{"compound": "CdS", "space_group": "P42/mnm", "system": "(101) surface, 10.7 Å film", "method": "HSE", "average nearest-neighbor distance ⟨dNN⟩ [Å]": 2.464, "film thickness measured between the outermost atomic centers [Å]": 9.030, "smallest interatomic separation [Å]": 2.426}
{"compound": "La₃ZnAlS₇", "space_group": "P6₃, hexagonal", "system": "Ca_La defect, on 1 of 12 sublattice sites", "method": "r²SCAN", "ΔE_sub [eV]": 2.78}